According to r2SCAN molecular dynamics, one impact of a neutral 50 eV Ar atom on monoclinic-phase HfO2(-111) without adsorbates (polar angle 30° from the surface normal, flight line 1.97 Å from O 1.0 Å down from the top and 0.48 Å from Hf 1.5 Å down from the top, slab temperature 0 K) (remark: not checked against measurements; one trajectory, not a mean) has a kinetic energy of the scattered Ar of 26.91 eV, a fraction of incident energy retained by the reflected Ar of 53.8 %, a polar exit angle θf of scattered Ar, measured from the normal of 31 degrees and a scattering angle θ of reflected argon (from the direction of incidence) of 119 degrees.
According to r2SCAN molecular dynamics, one impact of a neutral 25 eV Ar atom on Si(111):H (one H per top Si atom) after exchange of 5.2 H per nm² for F (perpendicular incidence, target point 0.1 Å from the highest Si, line 0.10 Å from H lying 1.5 Å above the top and 0.10 Å from Si lying at the top, substrate at 0 K) (remark: not checked against measurements; one trajectory, not a mean) has a kinetic energy of the scattered Ar of 1.80 eV, a fraction of incident energy retained by the reflected Ar of 7.2 %, a kinetic energy of the H ejected from the front of 5.14 eV, an exit angle of the H ejected from the front (from the normal) of 45 degrees, a polar exit angle θf of scattered Ar, measured from the normal of 3 degrees and a scattering angle θ of reflected argon (from the direction of incidence) of 177 degrees.
According to r2SCAN molecular dynamics, one impact of a neutral 25 eV Ar atom on α-quartz SiO2(0001) with 9.7 geminal silanol groups/nm², dosed with 5.6 HCl/nm² (impinging along the normal, aimed 0.1 Å from the highest Si, with the line 1.22 Å from an Cl atom 0.6 Å over the top and 0.10 Å from an Si atom 1.1 Å under the top, surface at 0 K) (remark: not checked against measurements; the total energy wasn't well conserved; one trajectory, not a mean) has a kinetic energy of the scattered Ar of 0.59 eV and a fraction of incident energy retained by the reflected Ar of 2.4 %.
At the r2SCAN molecular dynamics level, one impact of a neutral 25 eV Ar atom on initially bare TiN(100), after adding 8.4 Cl per nm² (at normal incidence, aiming point 0.1 Å from the highest-lying atom (Cl), impact line 0.10 Å from Cl 2.2 Å higher than the top and 0.10 Å from Ti at the top, slab temperature 0 K) (remark: not checked against measurements; one trajectory, not a mean) shows a kinetic energy of the scattered Ar of 1.78 eV, a fraction of incident energy retained by the reflected Ar of 7.1 %, a polar exit angle θf of scattered Ar, measured from the normal of 32 degrees and a scattering angle θ of reflected argon (from the direction of incidence) of 148 degrees.